Within PET-OMat-S (machine-learned potential), Ba3CaLa2N4 in Pm (remark: doubtful: it includes the strain energy of another functional's geometry) is found to have an energy of mixing from Ca2LaN2 and Ba2LaN2 in the R-3m structure of 2.248 meV/atom.